According to r2SCAN meta-GGA, the (10-10) surface of Ba2GaTaO6 (P63mc) has a surface energy per unit area of 1.10 J/m^2. Experimentally, SiO2 (amorphous) has a mean surface energy of 0.259 J/m² (296 K, heat of solution). At the r2SCAN meta-GGA level, the (110) surface of α-cristobalite SiO2 (P41212) shows a surface energy per unit area of 1.98 J/m^2. According to r2SCAN meta-GGA, the (111) surface of Ta2O5 (Pm-3m) has a surface energy per unit area of 0.30 J/m^2. At the r2SCAN meta-GGA level, Ni8GeSi7(02-1) surface (P-1, no. 2) (no spin) shows a surface energy per unit area of 1.88 J/m^2.